Simulation summary

## CuSnO2 in P4mm, -1% uniaxial strain along [100]
r2SCAN+D3(BJ) results
N(E) within ~0.2 eV of EF: 0.363 states/eV per atom
avg. Fermi velocity vF: 3.880 10⁵ m/s

## Cu3Au-type Rh₃Hf, under biaxial strain of -3.6% in the (001) plane, other dimensions fixed
rev-vdW-DF2 results
N(E) within ~0.2 eV of EF: 0.813 states/eV per atom
avg. Fermi velocity vF: 4.656 10⁵ m/s
energy difference ΔE with respect to the unstrained lattice: 70.66 meV per atom
mean in-plane normal stress in the tension-positive convention: -22.81 GPa

## NiFeB₂ in Pmn2₁
r2SCAN results
remark: doubtful
N(E) within ~0.2 eV of EF: 0.314 states/eV per atom

## BiIn₃ in Fm3̄m, using the Li₃Bi cell parameters
r2SCAN results
remark: doubtful
N(E) within ~0.2 eV of EF: 0.489 states/eV per atom
avg. Fermi velocity vF: 11.52 10⁵ m/s

## NbInS₄ in P6̄m2
PBE results
N(E) within ~0.2 eV of EF: 0.973 states/eV per atom

## Sn₂Cu₃Ni₃ in R3m
PBE results
N(E) within ~0.2 eV of EF: 0.455 states/eV per atom

## RuPbP₂ in R3m, at p = 4 GPa
PBEsol results
N(E) within ~0.2 eV of EF: 0.635 states/eV per atom
avg. Fermi velocity vF: 4.705 10⁵ m/s

## AuPtCs₂O₆ in Fm3̄m, at p = 20 GPa
r2SCAN results
N(E) within ~0.2 eV of EF: 0.932 states/eV per atom

## L12 Zn₃Nb
WC results
N(E) within ~0.2 eV of EF: 0.341 states/eV per atom
avg. Fermi velocity vF: 5.574 10⁵ m/s

## Sn₂Mo₃Hf₃ in R32, (112̄0) in-plane biaxial strain of -2.4%
r2SCAN results
N(E) within ~0.2 eV of EF: 0.813 states/eV per atom
energy difference ΔE with respect to the unstrained lattice: 17.07 meV per atom
mean in-plane normal stress in the tension-positive convention: -6.494 GPa

## NbTa₂N₃ in P6̄, (0001) in-plane biaxial strain of -3.6%
PBEsol results
N(E) within ~0.2 eV of EF: 0.110 states/eV per atom

## EuSiCO in P3m1
PBEsol results
N(E) within ~0.2 eV of EF: 0.948 states/eV per atom
avg. Fermi velocity vF: 1.549 10⁵ m/s
spin polarization near EF: 68.75 %
largest single-site spin moment (m_max): 6.186 μ_B

## Cu₂AgNi in P2/m
LDA results
N(E) within ~0.2 eV of EF: 0.541 states/eV per atom
avg. Fermi velocity vF: 4.819 10⁵ m/s

## titanium in P6/mmm, (112̄0) in-plane biaxial strain of -1.6%
LDA results
N(E) within ~0.2 eV of EF: 0.964 states/eV per atom
energy difference ΔE with respect to the unstrained lattice: 5.849 meV per atom
mean in-plane normal stress in the tension-positive convention: -3.766 GPa

## HfTiB2 in Pmn21
PBEsol results
N(E) within ~0.2 eV of EF: 0.508 states/eV per atom

## D03 GaFe₃
PBEsol results
N(E) within ~0.2 eV of EF: 0.811 states/eV per atom
avg. Fermi velocity vF: 2.583 10⁵ m/s
spin polarization near EF: -41.54 %
largest single-site spin moment (m_max): 2.365 μ_B
expt.: ordered moment = 2.18 μB (for Fe, 298 K, site D)